DFT results

According to r2SCAN meta-GGA, the (100) surface of MgIrZn2 [I-4m2] (3.8 Å film) has a mean nearest-neighbour (NN) spacing of 2.537 Å, a film thickness t from the outermost nuclear positions of 3.148 Å and a shortest interatomic distance d_min of 2.438 Å.
At the r2SCAN meta-GGA level, the (110) surface of Cd2OTe [I-42d] (8.2 Å film) shows a mean nearest-neighbour (NN) spacing of 2.299 Å, a film thickness t from the outermost nuclear positions of 6.952 Å and a shortest interatomic distance d_min of 2.091 Å.
According to DFT (PBEsol), BiPu(110) [Fm-3m, no. 225] (film thickness 13.4 Å) (remark: not the ground state) has a mean nearest-neighbour (NN) spacing of 3.135 Å, a film thickness t from the outermost nuclear positions of 11.45 Å and a shortest interatomic distance d_min of 3.092 Å.
According to HSE06 hybrid DFT, Zn3SSeTe(100) [Imm2, no. 44] (film thickness 8.1 Å) has a mean nearest-neighbour (NN) spacing of 2.398 Å, a film thickness t from the outermost nuclear positions of 6.534 Å and a shortest interatomic distance d_min of 2.296 Å.
At the r2SCAN meta-GGA level, ZnSe(11-20) [R3m, no. 160] (film thickness 4.0 Å) shows a mean nearest-neighbour (NN) spacing of 2.371 Å, a film thickness t from the outermost nuclear positions of 2.380 Å and a shortest interatomic distance d_min of 2.369 Å.
According to r2SCAN meta-GGA, the (010) surface of SnSiO4 [Cmmm] (9.7 Å film) has a mean nearest-neighbour (NN) spacing of 1.844 Å, a film thickness t from the outermost nuclear positions of 8.755 Å and a shortest interatomic distance d_min of 1.719 Å.
At the r2SCAN meta-GGA level, Rh2Ir7(10-10) [P-31m, no. 162] (film thickness 8.1 Å) shows a mean nearest-neighbour (NN) spacing of 2.596 Å, a film thickness t from the outermost nuclear positions of 6.555 Å and a shortest interatomic distance d_min of 2.570 Å.
At the r2SCAN meta-GGA level, Ge6TeSe5(010) [Cm, no. 8] (film thickness 5.9 Å) shows a mean nearest-neighbour (NN) spacing of 2.440 Å, a film thickness t from the outermost nuclear positions of 3.818 Å and a shortest interatomic distance d_min of 2.320 Å.
At the DFT (PBEsol) level, a (10-10) film of MgZn2O3 (about 10 Å thick ({211} on the underlying cubic axes), with Cd for the outermost Zn) shows a mean nearest-neighbour (NN) spacing of 2.059 Å, a vertical height h between the lowest and highest atoms of 9.852 Å and a minimum distance d_min from a substitution site to any atom in the rest of the slab of 2.182 Å.
According to r2SCAN meta-GGA, GaLa5Se4(100) [I4/m, no. 87] (film thickness 9.6 Å) has a mean nearest-neighbour (NN) spacing of 2.970 Å, a film thickness t from the outermost nuclear positions of 8.868 Å and a shortest interatomic distance d_min of 2.891 Å.
According to r2SCAN meta-GGA, the (110) surface of MgHf3N [Cmcm] (9.4 Å film) has a mean nearest-neighbour (NN) spacing of 2.323 Å, a film thickness t from the outermost nuclear positions of 8.341 Å and a shortest interatomic distance d_min of 2.007 Å.
According to r2SCAN meta-GGA, Ga2Cu2ScMg(11-20) [P-3m1, no. 164] (film thickness 10.6 Å) has a mean nearest-neighbour (NN) spacing of 2.567 Å, a film thickness t from the outermost nuclear positions of 8.626 Å and a shortest interatomic distance d_min of 2.439 Å.